Simulation summary

| formula | symmetry | method | remark | relative energy vs. the C2221 polymorph [meV atom⁻¹] |
|---|---|---|---|---|
| tetragonal BTO | P4mm | DFT-PBEsol | doubtful: it includes the strain energy of another functional's geometry | -6.81 |
| α-cristobalite SiO2 | P41212 | DFT-PBEsol | doubtful: it includes the strain energy of another functional's geometry | -0.31 |
| Y3TaO7 | Cmcm | DFT-PBEsol | - | 2.74 |
| rutile tin dioxide | P4₂/mnm | DFT-PBE | doubtful: it includes the strain energy of another functional's geometry | -350.5 |
| cubic strontium manganite | - | MACE-MPA-0 (machine-learned potential) | not the ground state | 40.87 |
| β-quartz germania | P6₂22 | rVV10 | doubtful: it includes the strain energy of another functional's geometry | 43.83 |